Formula	Symmetry	Case	Theory	Remark	Result
alpha-alumina	R-3c, No. 167	hydrogen–hydrogen complex (Hᵢ–Hᵢ), spin-1/2 center with charge +1 and roughly C1 symmetry	HSE06	this charge is never the stable one	net spin on all the Al atoms 0.01 electrons; net spin on all the H atoms 0.56 electrons; net spin on all the O atoms 0.43 electrons
parallel MoSe₂ bilayer whose stacking order changes from AbA BcB to AbA CaC as one layer slides over the other	-	under -2% biaxial strain, stacking listed bottom to top, anions in uppercase	optB86b-vdW	the same calculation in r2SCAN+rVV10 missed its lab check; sensitive to the choice of valence shells	width of a shear domain wall (Frenkel-Kontorova model) 4.16 nm
vacant O site near the boundary between non-crystalline Al₂O₃ and non-crystalline InGaZn₄O₇	-	distance to interface 1 = 6.4 Å, in a-InGaZn₄O₇, nearest neighbors 1 × Ga, 1 × In, 2 × Zn	TASK	one site in one model; the glass itself may hold the carrier; not converged with the cell's size; a lower structure may be missing; the same calculation in HSE06 missed its lab check	transition level above valence band of amorphous InGaZn4O7 (+2/0) 1.27 eV
aqueous [Cr(C5H7O2)(H2O)4]²⁺	-	octahedral, quartet, ligand bound by 2 carbonyl O; ligand, in any protonation state: acetylacetonate	ωB97M-V/SMD//B3LYP-D4 with no outer waters	-	lowest Wiberg bond order from Cr to the ligand's carbonyl O 0.49; highest Wiberg bond order from Cr to the ligand's carbonyl O 0.50; lowest Wiberg bond order from Cr to water 0.29; highest Wiberg bond order from Cr to water 0.34
gaseous Al(NEtMe)2⁺	-	singlet, cation of: bis(ethylmethylamido)aluminium	ωB97X-D3(BJ)	-	Hirshfeld charge on the Al atom 0.68 e; Hirshfeld charge on each ethylmethylamido ligand 0.16 e
acac adsorbed on Ni/Si-terminated NiSi(111)	-	acac: acetylacetonate	rev-vdW-DF2	-	shortest bond from adsorbate O to surface Si 1.69 Å; shortest bond from adsorbate C to surface Si 1.95 Å; longest C-C bond length within the adsorbate 1.52 Å; longest C-O bond length within the adsorbate 1.44 Å
cubic tungsten	Im-3m, No. 229	under (001)[100] shear, all other stress components relaxed	RPBE	-	true shear stress (at 21% shear strain) 26.1 GPa; true shear stress (at 22.6% shear strain) 26.9 GPa; true shear stress (at 24.5% shear strain) 25.9 GPa; true shear stress (at 28% shear strain) 11.0 GPa
orthorhombic Al₃Ni	Pnma, No. 62	aluminum self-interstitial	RPBE	the same calculation in r2SCAN missed its lab check on diffusion in compounds; its lowest form is Al on Ni's site plus Ni interstitial	migration barrier (along a) 0.65 eV; activation energy of diffusion, formation plus migration (along a, stoichiometric crystal at 300 °C) 2.49 eV; migration barrier counted from the lowest metastable state on its path (along a) 0.28 eV; migration barrier (along b) 0.43 eV; activation energy of diffusion, formation plus migration (along b, stoichiometric crystal at 300 °C) 2.28 eV; migration barrier counted from the lowest metastable state on its path (along b) 0.06 eV
amorphous InGaO_x (In/Ga = 1/2)	-	In atom (bonded to 5 O; to 6 O without the defect; 2.22 Å from the defect) at an O vacancy (charge 0; the missing O was bonded to 1 In and 2 Ga; nearest metals Ga at 1.6 Å, Ga at 1.7 Å, In at 2.2 Å, In at 3.3 Å and Ga at 3.5 Å)	r2SCAN	not checked against measurements; a learned potential made the glass; with the core hole its sign may differ	initial-state In 1s binding-energy shift (relative to its element's mean in the defect-free film) 0.10 eV; initial-state In 1s binding-energy shift (relative to the same atom without the defect) 0.39 eV
the gas-phase dissociation Ga(acac)2 → Ga(acac) + acac	-	acac: acetylacetonato	PBE0-D3(BJ)//ωB97X-D3(BJ)	not checked against measurements	bond dissociation energy at 0 K 1.99 eV
amorphous In-Ga-Zn oxide (In:Ga:Zn = 5:1:6)	-	In atom (bonded to 5 O; to 6 O without the defect; 2.46 Å from the defect) at an O vacancy (charge +2; the missing O was bonded to 3 In and 1 Zn; nearest metals In at 2.4 Å, In at 2.5 Å, Zn at 2.7 Å, In at 2.9 Å and Zn at 3.1 Å)	r2SCAN	such values missed their lab check, which had only other elements; a learned potential made the glass	quadrupole coupling C_Q of ¹¹⁵In -321 MHz; field-gradient asymmetry η 0.30
amorphous In-Ga-Zn oxide (In:Ga:Zn = 4:1:1)	-	O atom (bonded to 3 In; 3.25 Å from the defect) at an O vacancy holding one H (charge -1; as H on metal; the missing O was bonded to 4 In; nearest metals Ga at 1.7 Å, In at 1.7 Å, In at 1.8 Å, In at 3.2 Å and Zn at 3.6 Å)	r2SCAN	such values missed their lab check; a learned potential made the glass; it may ionize in a larger cell; metals trap two of the electrons, and in HSE06 such forms are almost never as stable as charge +1	quadrupole coupling C_Q of ¹⁷O 5.06 MHz; field-gradient asymmetry η 0.59
CH₃CH₂CH(ads) on TiSi₂(021) (C49 structure, Si termination, a < c < b)	-	-	r2SCAN+rVV10//rev-vdW-DF2	the same calculation in rev-vdW-DF2 missed its lab check	formation energy (against CH4(g) and H2(g)) 2.02 eV
reaction Rh(hfac)(CO)2* + O* → Rh(CF3C(O)CC(CF3)O)(CO)2* + OH* on Rh(111)	-	hfac: hexafluoroacetylacetonate	rev-vdW-DF2	-	C-H distance in the transition state (breaking bond) 1.53 Å; H-O distance in the transition state (forming bond) 1.18 Å; magnitude of the transition state's imaginary frequency (rigid slab) 1321 cm-1; net Bader charge on the adsorbate in the transition state -1.44 e; zero-point correction to the forward barrier -0.17 eV
3-layer stack of InSe in AbbA CaaC AbbA stacking	-	stacking read from the bottom up, capitals denote anions, perpendicular displacement field D/ε0, positive from bottom to top, ions clamped	rev-vdW-DF2	not checked against measurements	calculated band gap at 2 V/nm 0.669 eV
tetragonal tungsten disilicide	I4/mmm, No. 139	C11b-type, [001] tensile test with a constant 2 GPa hydrostatic tensile preload, lateral and shear stresses relaxed, stress and strain zeroed at the preload	r2SCAN	not checked against measurements; in r2SCAN an instability sets in before the peak	ideal tensile strength (first peak of the true stress) 37.4 GPa; engineering tensile strain at the peak stress 16.2 %
m-hafnium oxide	-	carbon–carbon complex (C(O)–C(O)), charge -1, spin 1/2, on the O site with 4 Hf at a mean 2.20 Å and the O site with 3 Hf at a mean 2.08 Å, about C1 symmetry, nucleus: Hf with 6 O at 2.02 to 2.51 Å and 1 C at 2.23 Å, 2.23 Å from the atom with the most spin	PBEsol on HSE06 geometries	-	net spin on the atom (in its Voronoi cell) 0.080 electrons
the reaction Al(CH3)3* → Al(CH3)2* + CH3* on Al-terminated θ-CuAl2(001) precovered with 2.2 acac per nm²	-	1.83 nm² cell, acac: acetylacetonate	r2SCAN+rVV10//rev-vdW-DF2	the same calculation in rev-vdW-DF2 missed its lab check on clean surfaces' barriers; the surface itself rearranges; the layer rearranges into a higher form than its reference, and a lower one may exist; the layer has a lower arrangement that the search missed; the barrier may be too low, as DFT didn't follow the whole path; getting through the layer probably has a higher barrier	reverse activation barrier from the separately adsorbed products 1.57 eV
anatase TiO2 with 1 Y for Ti and 1 F for O in 16 formula units	-	lowest arrangement found, stress-free, space group Pm, the ideal anatase cell's axes a ≤ b	LDA	the same calculation in PBEsol on the r2SCAN+rVV10 structure missed its lab check; its symmetry isn't settled	optical permittivity along a 6.34; optical permittivity along b 6.56; optical permittivity along c 5.96
surface reaction CH₃CHCHCCH_ads → CH₃CCHCCH_ads + H_ads on IrAl(110), Al/Ir termination	-	-	rev-vdW-DF2	-	C-H distance in the transition state (breaking bond) 1.55 Å; magnitude of the transition state's imaginary frequency (rigid slab) 653 cm-1; net Bader charge on the adsorbate in the transition state -1.11 e; zero-point correction to the forward barrier -0.15 eV
Br-precovered Mo(110) (3.6 Br per nm²) with adsorbed NH₂	-	slab area 1.12 × 10⁻¹⁴ cm² per cell	rev-vdW-DF2	this method missed its lab check on clean surfaces	formation energy (against NH3(g) and H2(g)) -1.20 eV; change in adsorption energy from the clean surface (positive if weaker) 0.04 eV
HfF₄ bulk phase	C2/c	etch reaction HfF4(s) + CH4(g) → HfF3(CH3)(g) + HF(g)	ωB97M-V//r2SCAN+rVV10	only r2SCAN+rVV10 has a lab check's verdict	overall reaction energy per atom removed 4.98 eV
supported Ag_6 cluster on bare TiC(100)	-	unreacted with the surface	r2SCAN+rVV10	this method missed its lab check	energy of the heaped or upright form less the flat-lying form -0.23 eV
Ti(N(CH3)2)3Cp adsorbed on Si-terminated TiSi(210) (axes b < c < a)	-	-	rev-vdW-DF2	this method missed its lab check	formation energy (against Ti(N(CH3)2)3Cp(g)) -1.19 eV; formation energy (against Ti(s), CH4(g), NH3(g) and H2(g)) 8.18 eV